formula; symmetry; system; functional; remark; result
OH-covered monoclinic HfO2(-111) (2.3 terminal OH nm⁻², 2.3 bridging OH nm⁻²); -; band of the Hf-O stretch of OH bonded to Al and Hf (one mode per cell) at the reacting site after the step O-H* + AlMe3 → O-AlMe2* + CH4, 1.3 nm² supercell; r2SCAN+rVV10; "the product may have lower forms; less sure, as it couples to atoms that were held"; relative contribution of the named vibration to the band 77 %
first saddle point on the reaction path for Si–O bond rupture by HF in water-solvated Si(OH)2F-OSiH3 (cluster model for SiO2); -; "1 further explicit water, etchant at 1 mol/L, associative path; at this point: Si-F forms and 2 H transfers"; ωB97M-V/SMD//B3LYP-D4; -; "Si-O WBO (bond to leaving group) 0.71; IAO-derived charge of the silicon center 1.97 e; IAO charge on the leaving O -1.02 e; Wiberg bond index of the forming Si–F bond 0.24"
HfZrO4; Pc; C on O's site next to Si on Hf's site, polar orthorhombic phase, Hf and Zr in alternate (001) planes, charge +2, at a 4-fold site of O, C1 symmetry, local vibrational mode: the 3rd highest of 3, shared by the defect's Si and C; PBEsol at r2SCAN's lattice; "its lab check passed, but had no case like this; may lie within the host's longitudinal optical band"; wave number within the harmonic approximation 823 cm-1
OH-terminated α-cristobalite SiO2(101) bearing 4.9 single Si–OH groups per square nanometer; -; "N atom (in a molecule with no bond to the surface; bonded to 2 C and Zr; accepting an H bond from O; one of 3 alike) of intact adsorbed ZrCp(NMe2)3, adsorbate coverage of 0.61 per nm²"; HSE06 ΔSCF on r2SCAN+rVV10 geometries; "not checked against measurements; at best metastable, as a reacted form is lower"; N 1s core-level shift (CLS) vs. gas-phase CpZr(NMe2)3 N bonded to 2 C and Zr, mean of 3 alike atoms 0.83 eV
ligand substitution [Hf(OH)2(H2O)6]²⁺ + C10H16N2O8 ⇄ [Hf(C10H14N2O8)(H2O)2]²⁺ + 6 H2O in aqueous medium; -; ligand, in any protonation state: ethylenediaminetetraacetate; LC-ωPBE-D3(BJ)/SMD//B3LYP-D4 with no outer waters; not checked against measurements, and ωB97M-V/SMD's mean absolute error on binding constants is 9.3 log units; decadic logarithm of Keq at 25 °C 25.6
amorphous In-Ga oxide (In:Ga = 1:1); -; "Ga atom (bonded to 4 O; 3.88 Å from the defect) at an O vacancy with one H 3.7 Å away (charge -1; as H on metal; the missing O was bonded to 1 In and 2 Ga; the metals nearest to the vacant site are In at 1.5 Å, In at 2.0 Å, In at 2.4 Å, In at 3.3 Å and Ga at 3.3 Å)"; HSE06 on r2SCAN geometries; "such values missed their lab check; a learned potential made the glass; it may ionize in a larger cell; metals trap two of the electrons, and in HSE06 such forms are almost never as stable as charge +1"; NQCC C_Q for Ga-71 26.6 MHz
a-GaZnO (Ga:Zn = 2:1); -; "Ga atom (bonded to 4 O; 2.65 Å from the defect) at an O vacancy with one H 2.2 Å away (charge -1; as H on metal; the missing O was bonded to 2 Ga and 1 Zn; the metals nearest to the vacant site are Ga at 1.2 Å, Zn at 1.9 Å, Ga at 2.4 Å, Ga at 2.7 Å and Zn at 3.1 Å)"; LAK on r2SCAN geometries; "such values missed their lab check; a learned potential made the glass; metals trap two of the electrons"; NQCC C_Q for Ga-71 19.0 MHz
OH-terminated Si(111) (one OH per surface Si atom); -; "band of the Hf-Cl stretch of Cl bonded to Hf (mixed with the motion of the slab's own bonds; 2 modes per cell) at the reacting site after the step O-H* + HfCl4 → O-HfCl3* + HCl, 1.2 nm² supercell"; GGA-PBEsol; "an idealized termination; the product may have lower forms"; avg. bond length (stretching bonds) 2.358 angstrom
IrSi (iridium monosilicide); Pnma; substitutional rhodium impurity at the iridium site (Rh_{Ir}); optB86b-vdW on r2SCAN geometries; not checked against measurements; defect formation energy of dissolved Rh, chemical potentials fixed by bulk Rh and bulk Ir -0.32 eV
baddeleyite (zirconium oxide); -; hafnium-lanthanum pair (Hf_{Zr}–La_{Zr}), charge 0, spin 1/2, about C1 symmetry, nucleus: Hf with 7 O at 2.02 to 2.50 Å, part of the defect, 2.04 Å from the atom with the most spin; r2SCAN on HSE06 geometries; "a lower, rearranged state exists; the isotropic part lacks core polarization"; "¹⁷⁷Hf isotropic hyperfine parameter a_iso -18.4 MHz; ¹⁷⁷Hf dipolar HFC A_dip (A∥ = A_iso + 2A_dip) -0.75 MHz"
amorphous Ga-Zn oxide (Ga:Zn = 1:5); -; "Zn atom (bonded to 5 O; 2.78 Å from the defect) at interstitial H (charge +1; as a hydroxyl; nearest metals Zn at 2.4 Å, Zn at 2.5 Å, Zn at 2.6 Å, Zn at 2.8 Å and Zn at 2.8 Å)"; LAK on r2SCAN geometries; "such values missed their lab check; a learned potential made the glass"; nuclear quadrupole coupling constant C_Q of ⁶⁷Zn -26.5 MHz
Ti-site co-substituted SrTiO3 perovskite (1 In + 1 Nb, 8-f.u. cell); -; stress-free P1 cell, most stable ordering found, pseudocubic frame with a ≤ b ≤ c, single-domain state at 0 K, strain held fixed; r2SCAN+rVV10 with PBEsol's Born charges and ε∞; "this method missed its lab check; functionals disagree over twofold along one direction; the cell is polar, so this may be a frozen ferroelectric's response; omits the quantum motion that keeps real SrTiO3 non-polar"; "smallest principal component of the static permittivity tensor 63.2; intermediate principal static dielectric constant 172; ε_static (largest eigenvalue) 216"